## orthorhombic Mn6WFe intermetallic (Amm2, orthorhombic)
PBEsol results
remark: doubtful
heat of formation: 0.09 eV atom⁻¹

## orthorhombic SrHgGeSe4 (Ama2, orthorhombic)
r2SCAN results
heat of formation: -0.91 eV atom⁻¹